formula, symmetry, system, theory, remark, density of electronic states g(E) within roughly 0.2 eV on either side of the Fermi level [states/eV per atom]
Zr2Ni2GeSb, I-42d, "(110) surface, 4.2 Å film", HISS, -, 0.815
Cu7Pd2(11-20), "P-31m, #162", 4.5 Å thick film, BEEF-vdW, doubtful, 0.286
Ta2RuCoSi2, R-3m, -, BEEF-vdW, -, 0.816
Ir4Ni, R-3m, "(10-11) surface, 4.6 Å film", DFT-r2SCAN, -, 1.633
Pd3Ag, P63/mmc, "(0001) surface, 9.1 Å film", vdW-DF-cx, -, 1.286
GaVHf(100), "P4/nmm, #129", 3.7 Å thick film, HISS, -, 0.806
Pt2RhMg3(10-10), "P-3m1, #164", 3.8 Å thick film, r2SCAN+SOC, doubtful, 0.715
La3AuGa2, P4/mmm, "(110) surface, 7.9 Å film", WC, -, 1.086
NiTi3S6, "R-3, #148", -, DFT-PBEsol, -, 0.360
PtTiSi2(100), "Pmn21, #31", 6.0 Å thick film, r2SCAN+SOC, -, 0.559
Au5Pd4Sc(001), "P-1, #2", 12.1 Å thick film, DFT-r2SCAN, -, 0.327
Pd5ZrSc4(101), "P4/mmm, #123", 9.5 Å thick film, r2SCAN+SOC, -, 0.733